Compound	System	Method	Remark	Initial-state chemical shift of the O 1s binding energy from its mean in the defect-free film [eV]	O 1s binding energy shift in the initial-state approximation, relative to the same atom without the defect [eV]
indium gallium oxide (amorphous, 2 In per 1 Ga)	O atom (bonded to 3 In and 1 Ga; 3.32 Å from the defect) at interstitial H (charge -1; as H on metal; nearest metals Ga at 1.8 Å, In at 1.9 Å, Ga at 2.5 Å, Ga at 2.9 Å and Ga at 3.1 Å)	DFT (r2SCAN)	not checked against measurements; a learned potential made the glass; usually not the lowest form at this charge; without the cell's charged background, about 0.2 eV higher per unit of positive charge; with the core hole its sign may differ	0.33	0.03
gallium zinc oxide (amorphous, 1 Ga per 5 Zn)	O atom (neighbours Ga at 1.87 Å (which has 4 O), Zn at 1.96 Å (4 O), Zn at 2.02 Å (3 O), Zn at 2.26 Å (4 O); 2.62 Å from the defect) at an O vacancy (charge 0; the missing O was bonded to 1 Ga and 2 Zn; nearest metals Ga at 1.5 Å, Zn at 1.5 Å, Zn at 1.8 Å, Ga at 3.1 Å and Zn at 3.2 Å)	DFT (r2SCAN)	not checked against measurements; a learned potential made the glass; with the core hole its sign may differ	0.21	0.21
amorphous mixed oxide of indium, gallium and zinc in the atomic proportions 1:3:2	O atom (bonded to 3 Ga; 2.80 Å from the defect) at an O vacancy (charge +2; the missing O was bonded to 2 Ga and 1 Zn; nearest metals Ga at 2.0 Å, Zn at 2.2 Å, Ga at 2.2 Å, Ga at 2.9 Å and Ga at 2.9 Å)	DFT (r2SCAN)	not checked against measurements; a learned potential made the glass; without the cell's charged background, about 0.2 eV higher per unit of positive charge; with the core hole its sign may differ	0.40	0.59
amorphous mixed oxide of indium, gallium and zinc in the atomic proportions 3:2:1	O atom (bonded to 2 In and 1 Ga; to 2 In and 2 Ga without the defect; 3.64 Å from the defect) at interstitial H (charge -1; as a hydroxyl; nearest metals Ga at 2.5 Å, In at 2.7 Å, In at 2.9 Å, In at 2.9 Å and In at 3.0 Å)	DFT (r2SCAN)	not checked against measurements; a learned potential made the glass; it may ionize in a larger cell; metals trap two of the electrons, and in HSE06 such forms are almost never as stable as charge +1; includes a lasting rearrangement of the glass; without the cell's charged background, about 0.2 eV higher per unit of positive charge; with the core hole its sign may differ	0.12	-0.62
amorphous In-Zn oxide (In:Zn = 5:1)	O atom (bonded to 4 In; 3.05 Å from the defect) at an O vacancy (charge 0; the missing O was bonded to 3 In and 1 Zn; nearest metals In at 2.0 Å, In at 2.2 Å, In at 2.5 Å, Zn at 3.3 Å and In at 3.5 Å)	DFT (r2SCAN)	not checked against measurements; a learned potential made the glass; it may ionize in a larger cell; with the core hole its sign may differ	-0.17	0.09
amorphous mixed oxide of indium, gallium and zinc in the atomic proportions 2:1:1	O atom (bonded to 3 In and 1 Zn; 3.66 Å from the defect) at an O vacancy with one H 2.1 Å away (charge -1; as H on metal; the missing O was bonded to 2 In and 1 Ga; the metals nearest to the vacant site are Ga at 1.5 Å, In at 1.7 Å, In at 2.3 Å, Ga at 3.8 Å and In at 3.9 Å)	DFT (r2SCAN)	not checked against measurements; a learned potential made the glass; metals trap two of the electrons, and in HSE06 such forms are almost never as stable as charge +1; without the cell's charged background, about 0.2 eV higher per unit of positive charge; with the core hole its sign may differ	-0.10	-0.34
Ga₂O₃ in the amorphous phase	O atom (bonded to 3 Ga; 3.32 Å from the defect) at an O vacancy with one H 2.3 Å away (charge -1; as H on metal; the missing O was bonded to 3 Ga; the metals nearest to the vacant site are Ga at 1.0 Å, Ga at 1.7 Å, Ga at 3.0 Å, Ga at 3.5 Å and Ga at 3.6 Å)	DFT (r2SCAN)	not checked against measurements; a learned potential made the glass; metals trap two of the electrons; includes a lasting rearrangement of the glass; without the cell's charged background, about 0.2 eV higher per unit of positive charge; with the core hole its sign may differ	-0.15	0.05
amorphous mixed oxide of indium, gallium and zinc in the atomic proportions 1:3:6	O atom (bonded to 4 Zn; 2.83 Å from the defect) at interstitial H (charge -1; as a hydroxyl; nearest metals Zn at 2.5 Å, Zn at 2.6 Å, In at 2.7 Å, In at 2.8 Å and In at 3.1 Å)	DFT (r2SCAN)	not checked against measurements; a learned potential made the glass; metals trap two of the electrons, and in HSE06 such forms are almost never as stable as charge +1; without the cell's charged background, about 0.2 eV higher per unit of positive charge; with the core hole its sign may differ	0.27	0.56
amorphous In-Ga-Zn oxide (In:Ga:Zn = 5:1:6)	O atom (bonded to 2 In and 2 Zn; 3.99 Å from the defect) at interstitial H (charge +1; as a hydroxyl; nearest metals Ga at 2.6 Å, In at 2.7 Å, In at 2.8 Å, In at 2.9 Å and Zn at 3.3 Å)	DFT (r2SCAN)	not checked against measurements; a learned potential made the glass; without the cell's charged background, about 0.2 eV higher per unit of positive charge; with the core hole its sign may differ	-0.02	0.15
indium zinc oxide (amorphous, 2 In per 1 Zn)	O atom (bonded to 4 In; 3.65 Å from the defect) at an O vacancy holding one H (charge +1; as H on metal; the missing O was bonded to 1 In and 2 Zn; nearest metals Zn at 1.9 Å, In at 1.9 Å, Zn at 2.4 Å, In at 3.4 Å and In at 3.5 Å)	DFT (r2SCAN)	not checked against measurements; a learned potential made the glass; without the cell's charged background, about 0.2 eV higher per unit of positive charge; with the core hole its sign may differ	0.24	0.01
amorphous mixed oxide of indium, gallium and zinc in the atomic proportions 2:1:2	O atom (bonded to 2 In, 1 Ga and 1 Zn; 3.07 Å from the defect) at interstitial H (charge -1; as a hydroxyl; nearest metals In at 2.7 Å, Zn at 2.7 Å, Zn at 2.7 Å, Ga at 2.9 Å and Zn at 3.0 Å)	DFT (r2SCAN)	not checked against measurements; a learned potential made the glass; metals trap two of the electrons, and in HSE06 such forms are almost never as stable as charge +1; includes a lasting rearrangement of the glass; without the cell's charged background, about 0.2 eV higher per unit of positive charge; with the core hole its sign may differ	-0.04	0.15
amorphous mixed oxide of indium, gallium and zinc in the atomic proportions 1:4:1	O atom (neighbours Ga at 1.82 Å (which has 4 O), In at 2.11 Å (5 O), In at 2.35 Å (5 O); 2.78 Å from the defect) at interstitial H (charge -1; as H on metal; nearest metals Ga at 1.6 Å, Ga at 2.1 Å, In at 3.1 Å, Ga at 3.3 Å and Ga at 3.4 Å)	DFT (r2SCAN)	not checked against measurements; a learned potential made the glass; usually not the lowest form at this charge; includes a lasting rearrangement of the glass; without the cell's charged background, about 0.2 eV higher per unit of positive charge; with the core hole its sign may differ	-0.32	-0.80